Simulation summary

Compound  System  Functional  Remark  Result
a-InGaZnO4 obtained at a quenching rate of 270 K ps⁻¹  Zn atom (bonded to 4 O at 1.89 to 2.11 Å) (the highest in coupling of 3 such), defect-free, quenched sample 8  r2SCAN meta-GGA  such values missed their lab check; a learned potential made the glass  quadrupole coupling C_Q of ⁶⁷Zn 32.5 MHz; field-gradient asymmetry η 0.36
amorphous indium-zinc oxide (1:3 In:Zn)  Zn atom (bonded to 5 O at 1.98 to 2.40 Å), defect-free, quenched sample 2  LAK on r2SCAN geometries  such values missed their lab check; a learned potential made the glass  quadrupole coupling C_Q of ⁶⁷Zn 19.6 MHz
amorphous gallium-zinc oxide (2:1 Ga:Zn)  Zn atom (bonded to 4 O; 2.94 Å from the defect) at interstitial H (charge -1; as a hydroxyl; nearest metals Ga at 2.4 Å, Zn at 2.4 Å, Ga at 2.7 Å, Ga at 2.9 Å and Ga at 2.9 Å)  HSE06 on r2SCAN geometries  such values missed their lab check; a learned potential made the glass; metals trap two of the electrons, and in HSE06 such forms are almost never as stable as charge +1; includes a lasting rearrangement of the glass  quadrupole coupling C_Q of ⁶⁷Zn 34.0 MHz
amorphous In-Ga-Zn oxide (In:Ga:Zn = 1:1:2)  Zn atom (bonded to 4 O at 1.90 to 2.09 Å), defect-free, quenched sample 5  HSE06 on r2SCAN geometries  such values missed their lab check; a learned potential made the glass  quadrupole coupling C_Q of ⁶⁷Zn 23.3 MHz
amorphous gallium-zinc oxide (1:5 Ga:Zn)  Zn atom (bonded to 4 O at 1.96 to 2.02 Å), defect-free, quenched sample 2  r2SCAN with semicore states  such values missed their lab check; a learned potential made the glass  quadrupole coupling C_Q of ⁶⁷Zn -15.0 MHz
amorphous indium-zinc oxide (1:1 In:Zn)  Zn atom (bonded to 4 O; 2.87 Å from the defect) at interstitial H (charge +1; as a hydroxyl; nearest metals Zn at 2.3 Å, Zn at 2.5 Å, In at 2.6 Å, Zn at 2.9 Å and In at 2.9 Å)  r2SCAN meta-GGA  such values missed their lab check; a learned potential made the glass  quadrupole coupling C_Q of ⁶⁷Zn -14.8 MHz; field-gradient asymmetry η 0.85
amorphous In-Ga-Zn oxide (In:Ga:Zn = 1:3:2)  Zn atom (neighbours O at 1.86, 1.93 and 1.95 Å; nearest metal Ga at 2.91 Å; 3.51 Å from the defect) at interstitial H (charge +1; as a hydroxyl; nearest metals Ga at 2.4 Å, Ga at 2.5 Å, Ga at 2.5 Å, Ga at 2.7 Å and In at 3.2 Å)  HSE06 on r2SCAN geometries  such values missed their lab check; a learned potential made the glass  quadrupole coupling C_Q of ⁶⁷Zn 50.3 MHz; field-gradient asymmetry η 0.42
amorphous In-Ga-Zn-O (In:Ga:Zn = 4:2:3)  Zn atom (bonded to 5 O; to 4 O without the defect; 3.67 Å from the defect) at interstitial H (charge +1; as a hydroxyl; nearest metals Zn at 2.5 Å, Zn at 2.7 Å, Zn at 2.8 Å, In at 2.9 Å and Ga at 3.6 Å)  HSE06 on r2SCAN geometries  such values missed their lab check; a learned potential made the glass  quadrupole coupling C_Q of ⁶⁷Zn -26.1 MHz
amorphous In-Ga-Zn-O (In:Ga:Zn = 2:1:1)  Zn atom (bonded to 4 O at 1.89 to 2.07 Å) (the higher in coupling of 2 such), defect-free, quenched sample 7  r2SCAN meta-GGA  such values missed their lab check; a learned potential made the glass  quadrupole coupling C_Q of ⁶⁷Zn 27.2 MHz; field-gradient asymmetry η 0.66
amorphous gallium-zinc oxide (1:2 Ga:Zn)  Zn atom (bonded to 4 O; 3.34 Å from the defect) at an O vacancy (charge +2; the missing O was bonded to 4 Zn; nearest metals Zn at 2.1 Å, Zn at 2.4 Å, Zn at 2.5 Å, Zn at 2.9 Å and Ga at 3.0 Å)  LAK on r2SCAN geometries  such values missed their lab check; a learned potential made the glass; includes a lasting rearrangement of the glass  quadrupole coupling C_Q of ⁶⁷Zn 18.1 MHz
amorphous In-Ga-Zn-O (In:Ga:Zn = 3:1:2)  Zn atom (bonded to 4 O and 1 H; to 4 O without the defect; 1.82 Å from the defect) at interstitial H (charge -1; as H on metal; nearest metals In at 1.8 Å, Zn at 1.8 Å, In at 2.8 Å, Zn at 2.8 Å and Zn at 3.0 Å)  HSE06 on r2SCAN geometries  such values missed their lab check; a learned potential made the glass; usually not the lowest form at this charge; includes a lasting rearrangement of the glass  quadrupole coupling C_Q of ⁶⁷Zn -24.6 MHz
amorphous In-Ga-Zn-O (In:Ga:Zn = 1:1:4)  Zn atom (bonded to 4 O; 3.54 Å from the defect) at an O vacancy holding two H (charge 0; as two H on metals; the missing O was bonded to 1 In and 3 Zn; nearest metals Zn at 1.9 Å, Zn at 2.1 Å, Zn at 2.3 Å, In at 2.6 Å and Zn at 3.1 Å)  HSE06 on r2SCAN geometries  such values missed their lab check; a learned potential made the glass  quadrupole coupling C_Q of ⁶⁷Zn 30.3 MHz
amorphous In-Zn oxide (In:Zn = 1:5)  Zn atom (bonded to 4 O; 3.77 Å from the defect) at an O vacancy (charge +2; the missing O was bonded to 4 Zn; nearest metals Zn at 2.1 Å, Zn at 2.5 Å, Zn at 2.6 Å, Zn at 2.7 Å and Zn at 3.7 Å)  HSE06 on r2SCAN geometries  such values missed their lab check; a learned potential made the glass; includes a lasting rearrangement of the glass  quadrupole coupling C_Q of ⁶⁷Zn 16.3 MHz
amorphous In-Ga-Zn-O (In:Ga:Zn = 2:1:2)  Zn atom (bonded to 4 O at 1.92 to 2.08 Å), defect-free, quenched sample 2  r2SCAN with semicore states  such values missed their lab check; a learned potential made the glass  quadrupole coupling C_Q of ⁶⁷Zn -17.6 MHz
amorphous In-Ga-Zn-O (In:Ga:Zn = 5:1:3)  Zn atom (bonded to 4 O; 3.65 Å from the defect) at interstitial H (charge -1; as H on metal; nearest metals In at 1.8 Å, Ga at 2.0 Å, Ga at 2.6 Å, Zn at 2.8 Å and In at 3.4 Å)  r2SCAN meta-GGA  such values missed their lab check; a learned potential made the glass; usually not the lowest form at this charge  quadrupole coupling C_Q of ⁶⁷Zn 29.0 MHz; field-gradient asymmetry η 0.85
amorphous indium-zinc oxide (2:1 In:Zn)  Zn atom (bonded to 4 O at 1.89 to 2.12 Å), defect-free, quenched sample 2  r2SCAN meta-GGA  such values missed their lab check; a learned potential made the glass  quadrupole coupling C_Q of ⁶⁷Zn -21.0 MHz; field-gradient asymmetry η 0.67
amorphous In-Ga-Zn-O (In:Ga:Zn = 1:3:6)  Zn atom (bonded to 4 O at 1.94 to 2.09 Å), defect-free, quenched sample 3  LAK on r2SCAN geometries  such values missed their lab check; a learned potential made the glass  quadrupole coupling C_Q of ⁶⁷Zn 13.5 MHz
amorphous In-Ga-Zn-O (In:Ga:Zn = 5:1:6)  Zn atom (bonded to 4 O; to 5 O without the defect; 2.34 Å from the defect) at an O vacancy (charge 0; the missing O was bonded to 2 In and 2 Zn; nearest metals Zn at 2.1 Å, In at 2.3 Å, Zn at 2.3 Å, In at 2.5 Å and Zn at 2.9 Å)  HSE06 on r2SCAN geometries  such values missed their lab check; a learned potential made the glass; it may ionize in a larger cell  quadrupole coupling C_Q of ⁶⁷Zn 45.5 MHz
amorphous In-Ga-Zn-O (In:Ga:Zn = 2:2:1)  Zn atom (bonded to 4 O at 1.91 to 2.08 Å) (the highest in coupling of 3 such), defect-free, quenched sample 1  HSE06 on r2SCAN geometries  such values missed their lab check; a learned potential made the glass  quadrupole coupling C_Q of ⁶⁷Zn 26.8 MHz
amorphous In-Zn oxide (In:Zn = 1:2)  Zn atom (bonded to 4 O; 3.93 Å from the defect) at interstitial H (charge +1; as a hydroxyl; nearest metals Zn at 2.4 Å, Zn at 2.6 Å, Zn at 2.6 Å, In at 2.7 Å and In at 2.8 Å)  r2SCAN meta-GGA  such values missed their lab check; a learned potential made the glass  quadrupole coupling C_Q of ⁶⁷Zn 25.2 MHz; field-gradient asymmetry η 0.31